Computed values

TiNbNH (space group P3m1, trigonal) was studied in r²SCAN, where its net magnetization equals 0.00 μB/atom.